Calculated properties

Within DFT-r2SCAN, Rh$_{3}$NiGe [Cmcm, #63] is found to have a nearest neighbours (Ni–Rh) of 2.53 Å and a nearest neighbours (Rh–Ge) of 2.53 Å.
Within r2SCAN+rVV10, Tc$_{6}$Cs$_{4}$S$_{13}$ [C2/c, #15] is found to have a nearest neighbours (S–S) of 2.09 Å, a nearest neighbours (Tc–S) of 2.36 Å and a nearest neighbours (Cs–S) of 3.28 Å.